DFT results

With WC, we obtain for the O4SnSr2(110) surface [Cmce] (10.4 Å slab) a specific surface energy of 1.3 J/m^2.
With HSE06, we obtain for the (110) surface of Pt2Ni3Al5 [P4/mmm] (6.3 Å film) (remark: doubtful: it includes the strain energy of another functional's geometry) a specific surface energy of 1.5 J/m^2.
With r²SCAN+rVV10, we obtain for a neutral Au vacancy (next to 2 Si) in Ba2Au3Si [Pmm2] (24-atom cell) an average DOS within approximately ±0.4 eV of the Fermi level of 0.548 states/eV per atom.
With r2SCAN, we obtain for NiO6OsTl2 [Fm-3m] (remark: not the ground state) a highest spin moment of any atom of 1.739 Bohr magnetons.
Calculations on As4IrNi3Y2 [P-4m2] with HSE06 yield an average DOS within approximately ±0.4 eV of the Fermi level of 0.318 states/eV per atom.
With r2SCAN, we obtain for β-Ge2Mo a unit cell dimension a of 3.319 Å and a lattice parameter c of 8.194 Å. Experimentally, it has a = 3.313, c = 8.195 Å (β, X-ray diffraction).
With r²SCAN+SOC, we obtain for AuPt5 [P4/mmm] an average DOS within approximately ±0.2 eV of the Fermi level of 1.269 states/eV per atom.
Calculations on V_Mg⁰ (11-fold site) in Mg8Pt6Sc [R-3] (30-atom supercell) with r2SCAN yield an average DOS within approximately ±0.4 eV of the Fermi level of 0.361 states/eV per atom.
With r2SCAN, we obtain for the Ge2MoO6(001) surface [C2/c] (7.9 Å slab) a net magnetization of 0.1 μ_B/atom.
Calculations on Ag5Al3 [R3m] with OFR2 (remark: doubtful) yield an average DOS within approximately ±0.4 eV of the Fermi level of 0.281 states/eV per atom.
Calculations on GeS3Sc6Te2 [C2] with HSE06 yield a formation energy of -1.6 eV per atom.
With PBEsol, we obtain for Pt_Al in CaTi2O4-type Al2MgO4 (substitution level 1/12) (remark: doubtful) a calculated widest band gap in the vicinity of the Fermi level of 1.596 eV.
With LDA, we obtain for Na [Im-3m] an average DOS within approximately ±0.4 eV of the Fermi level of 0.481 states/eV per atom.
Calculations on CuRuSr2Zn6 [C2/m] with PET-OMat-S (machine-learned potential) yield a formation energy of -0.2 eV per atom.
Calculations on V_Sc⁰ (site 2 of 3) in AlInN8Sc6 [P-42m] (32-atom supercell) with mBEEF yield a calculated E_LUMO − E_HOMO of 0.000 eV.
With HSE03, we obtain for a neutral Nb vacancy in Ti4NbC3N2 [R-3m] (40-atom cell) an average DOS within approximately ±0.4 eV of the Fermi level of 0.198 states/eV per atom.